DFT results

CaMgSn in No. 129 / PET-OMAD-S (machine-learned potential) / shear modulus (Hill average) 25.63 GPa / Young's modulus (Hill average) 63.19 GPa / elastic constant C11 76.64 GPa / elastic constant C12 13.14 GPa / elastic constant C13 26.40 GPa / elastic constant C33 69.89 GPa
GaAlB2N4 in No. 6, biaxial ε∥ = +3%, (010) plane / r2SCAN meta-GGA / energy relative to the unstrained cell 30.08 meV/atom / mean in-plane stress, positive in tension 19.01 GPa
Ga4NP2As in No. 115 / WC / calculated band gap 0.27 eV
Ba2SrGa2AsP3 in Cm / r2SCAN meta-GGA / density 4.603 g/cm³ / mean distance to the nearest neighbour 2.664 Å / lattice constant a 16.03 Å / lattice constant b 4.132 Å / lattice constant c 7.798 Å / β of the conventional cell 110.7 °
Cu2CdSiS4 in No. 121 / r2SCAN meta-GGA / formation energy -0.66 eV per atom
Pb4CdSTe4 in No. 166 / AM05 (remark: doubtful: it includes the strain energy of another functional's geometry) / formation energy -0.37 eV per atom
MgZn2Se3 in P3m1 / PET-MAD-S 1.6 (machine-learned potential) (remark: without LO-TO splitting) / highest zone-center phonon frequency 318 cm⁻¹
Hf2CoN in No. 63, [010] axis strained by -2.4%, remaining dimensions unchanged / r2SCAN meta-GGA / lowest optical phonon at the zone centre (negative if imaginary) 37.74 cm⁻¹
KCuF2 in No. 122 / MS1 / formation energy -1.70 eV per atom
Ti4Co2Al3Ga3 in No. 139 / SOGGA (remark: doubtful) / formation energy -0.48 eV per atom
TiNb2MoN4 in No. 156 / DFT (PBEsol) / elastic constant C33 782.4 GPa / elastic constant C44 231.9 GPa / Poisson's ratio (Hill average) 0.231 / longitudinal speed of sound in a polycrystal 8.857 km/s / transverse speed of sound in a polycrystal 5.240 km/s / elastic Debye temperature 798.0 K
ScRhZn4 in No. 216, -1.2% strain applied along the [001] axis / BLYP / energy relative to the unstrained cell 1.212 meV/atom / uniaxial stress, positive in tension -2.177 GPa